DFT results

We ran LAK on GaAlRh₂Li₄ [P4̄m2] and found that its average DOS within approximately ±0.4 eV of the Fermi level is 0.298 states/eV per atom and its formation energy referenced to the F4̄3m phases of Li₂RhGa and Li₂RhAl is -1.746 meV per atom.

We ran hybrid DFT (HSE06) on the (001) surface of SrCuSn2 [Cmcm] (4.5 Å film) and found that its average DOS within approximately ±0.2 eV of the Fermi level is 0.625 states/eV per atom.

We ran DFT-PBEsol on a film with its surfaces parallel to the (110) planes of Cu₂RuY₈ (approximately 10 Å thick, indexed in the ordered unit cell, with Gd on the outermost Y sites) and found that its average DOS within approximately ±0.2 eV of the Fermi level is 1.316 states/eV per atom, its spin polarisation near the Fermi level is -12.74 % and its maximum atom-resolved spin moment is 6.975 μ_B.

When the neutral point defect V_As (site 3 of 3) in AuNi₃La₂As₄ [P4̄m2] (40-site supercell) is calculated with OFR2, the average DOS within approximately ±0.4 eV of the Fermi level is 0.484 states/eV per atom.

We ran DFT-PBEsol on the point defect Pd_Co in AlNiCoTi [F4̄3m] (site fraction 1/8) and found that its average DOS within approximately ±0.4 eV of the Fermi level is 0.865 states/eV per atom.

We ran hybrid DFT (HSE06) on the MoTaN₂ (112̄0) surface [P3̄m1] (8.6 Å thick) and found that its average DOS within approximately ±0.2 eV of the Fermi level is 0.298 states/eV per atom.

When In substituting for Sn in MgGa2SnN4 [I-42m] (1 in 4) is calculated with r2SCAN+D3(BJ) (remark: doubtful), the total spin magnetic moment of the cell is 0.392 μ_B and the maximum atom-resolved spin moment is 0.081 μ_B.

When the (11-20) surface of CuGe [P63/mmc] (11.3 Å film) is calculated with HSEsol+SOC (remark: doubtful: it includes the strain energy of another functional's geometry), the surface energy σ is 1.13 J m⁻².

When the Al₂InAs₃ (100) surface [Pmn2₁] (12.3 Å thick) is calculated with PBEsol+D3, the CBM depth below vacuum is 4.02 eV.

We ran PET-OMAD-S (machine-learned potential) on PbInLa₆Ge [P6̄] and found that its average volume per atom is 31.4 Å³ per atom.

We ran DFT (r2SCAN) on Na3Ba3PBi2 [P-62m] and found that its directional harmonic mean hole mass ⟨1/mh*⟩⁻¹ is 0.263 m0.

When the (100) surface of Mg2Cd3Se2Te3 [Imm2] (6.7 Å film) is calculated with DFT-PBEsol (remark: doubtful: the cells may differ in a second way, such as a distortion that only some of them made, so their differences needn't come from the stated change), the CBM depth below vacuum is 3.88 eV.

We ran PET-OMat-S (machine-learned potential) on the SnIrMnTi (110) surface [F4̄3m] (6.5 Å thick) and found that its surface energy σ is 1.48 J m⁻².

We ran DFT (r2SCAN) on BiZr₂Y₂Sb [Cmcm] and found that its formation energy is -0.82 eV per atom.

We ran HISS on Hf2WGa3 [R-3m] and found that its average volume per atom is 17.0 Å³ per atom.

We ran hybrid DFT (HSE06) on a film with its surfaces parallel to the (100) planes of SnInPd₂Sr (approximately 9 Å thick, indexed in the ordered unit cell, with Ge on the outermost Sn sites) and found that its computed E_gap is 0.00 eV.

We ran DFT (r2SCAN) on a neutral Ga-on-Al antisite (next to 4 As) in Ga5Al2As6Sb [Cm] (42-atom cell) and found that its computed largest gap near EF is 0.242 eV and its computed occupied-unoccupied gap is 0.242 eV.

We ran DFT-PBEsol on the neutral point defect V_Mg (next to 1 Ca, 12 Mg and 1 Pd) in PdMg₁₁Ca [C2/m] (52-atom cell, μi = μi(pure element)) and found that its formation energy E_f is 0.89 eV.

When the neutral point defect V_Nb (17-fold site) in Nb₅BGe₃ [P6₃/mcm] (36-site supercell) is calculated with mTASK, the average DOS within approximately ±0.4 eV of the Fermi level is 0.404 states/eV per atom.

We ran DFT (r2SCAN) on the point defect Ni_Cu in CuYBC [P4/nmm] (site fraction 1/8) and found that its energy of substitution is -0.50 eV.

We ran hybrid DFT (HSE06) on the Hf₃Ca₂O₈ (100) surface [C2/m] (15.7 Å thick) and found that its CBM depth below vacuum is 0.62 eV.

We ran HISS on the Sn₄Ni₂Pt (0001) surface [R3̄m] (8.9 Å thick) (remark: doubtful: it includes the strain energy of another functional's geometry) and found that its surface energy σ is 1.09 J m⁻².

When the Pd₂Mo (100) surface [Cmcm] (16.4 Å thick) is calculated with r2SCAN+SOC, the average DOS within approximately ±0.2 eV of the Fermi level is 0.810 states/eV per atom.

We ran rVV10 on NiBi2F8 [C2/m] (remark: not the ground state) and found that its average volume per atom is 13.3 Å³ per atom.